Calculated properties

MnFe5Tl4 [#123]
functional: HSE06
remark: doubtful: the cell isn't fully relaxed
computed band gap: 0.00 eV

CdHgSSe [#17]
functional: r2SCAN
density: 6.401 g/cm³
mean distance to the nearest neighbour: 2.588 Å